{"compound": "Sn3PbS2Se2", "system": "sheet", "method": "HSE", "remark": "doubtful: the step to a band edge, which was taken from another method's bands, may not hold here", "EA [eV]": 3.05}
{"compound": "WSSe", "space_group": "Pm", "system": "sheet, 4 layers", "method": "PBE+D3(BJ)", "remark": "doubtful", "EA [eV]": 3.73}
{"compound": "GaAlNP", "space_group": "P3m1", "system": "(11-20) surface, 8.7 Å film", "method": "HSEsol", "EA [eV]": 3.84}
{"compound": "CdSe", "system": "(10-10) film, about 15 Å thick, with Te for the outermost Se", "method": "GGA-PBEsol", "EA [eV]": 4.51}
{"compound": "InGaMgO4(11-20) surface", "space_group": "#160", "system": "6.7 Å film", "method": "GGA-PBEsol", "EA [eV]": 4.32}
{"compound": "InGaAlP3(11-20) surface", "space_group": "#156", "system": "7.9 Å film", "method": "GGA-PBE", "EA [eV]": 4.00}
{"compound": "AlB2P3(11-20) surface", "space_group": "#156", "system": "8.5 Å film", "method": "GGA-PBEsol", "EA [eV]": 4.78}
{"compound": "rutile GeO2(1 0 0) surface", "system": "20.1 Å film", "method": "HSE06@PBE", "EA [eV]": 6.40}